fluorinated m-ZrO2(-111) with 18.0 F/nm², reaction Zr* + 4 F* + Hhfac(g) → Zr vacancy + ZrF3(hfac)(g) + HF(g) at a top Zr atom (originally bonded to 6 F; already out on the surface, 6.4 Å from its lattice site), surface: rebuilt, cell area: 1.33 nm² | ωB97M-V//r2SCAN+rVV10 (remark: r2SCAN+rVV10 missed its lab check on which materials etch; the surface has many rebuilt forms, and lower ones may exist; the surface is metastable, as it has a lower form) | overall reaction energy, normalized per atom removed 2.41 eV
amorphous ZrF4, reaction Zr* + 4 F* + 3 SiI4(g) → Zr vacancy + ZrFI3(g) + 3 SiFI3(g) at a top Zr atom (originally bonded to 6 F), 1.39 nm² cell | r2SCAN+rVV10 (remark: this method missed its lab check on which materials etch; one site of one small amorphous model) | overall reaction energy, normalized per atom removed 2.14 eV
β-ZrF4(100) with one added ZrF4 unit, reaction Zr* + 4 F* + 3 SiI4(g) → ZrFI3(g) + 3 SiFI3(g) at the added Zr atom (originally bonded to 6 F), 1.54 nm² cell | r2SCAN+rVV10 (remark: this method missed its lab check on which materials etch) | overall reaction energy, normalized per atom removed 1.20 eV
InF3 surface with (01-12) orientation, reaction In* + 3 F* + 2 iPrOH(g) → In vacancy + InF(OiPr)2(g) + 2 HF(g) at a top In atom (originally bonded to 6 F), cell area 1.17 nm² | ωB97M-V//r2SCAN+rVV10 (remark: r2SCAN+rVV10 missed its lab check on which materials etch) | overall reaction energy, normalized per atom removed 5.35 eV
α-AlF3(11-20) surface, reaction Al* + 3 F* + HCOOH(g) → Al vacancy + AlF2(HCOO)(g) + HF(g) at a top Al atom (originally bonded to 5 F), cell area 1.39 nm² | ωB97M-V//r2SCAN+rVV10 (remark: r2SCAN+rVV10 missed its lab check on which materials etch) | overall reaction energy, normalized per atom removed 3.72 eV